Simulation summary

LDA predicts that SnBrI [P3m1] has an atomic volume of 34.4 Å³ per atom.
PBE predicts that Al$_4$P$_3$As [P$\bar{4}$m2] (+0.75% (001) biaxial strain) has an atomic volume of 21.7 Å³ per atom.